First-principles data

α-cristobalite SiO2(101) with 4.9 single silanols per nm², C atom (in C7H11Ru; bonded to 2 H, C and Ru; one of 2 alike) of the adsorbed product of the step O-H* + Ru(EtCp)(dmpd) → O-Ru(dmpd)* + EtCpH (dmpd = 2,4-dimethylpentadienyl), coverage 0.61 per nm² by HSE06 ΔSCF on r2SCAN+rVV10 geometries (remark: not checked against measurements; the product may have lower forms) -> core-level C 1s binding-energy shift (relative to C bonded to 2 H, C and Ru in gaseous Ru(EtCp)(dmpd)) 0.68 eV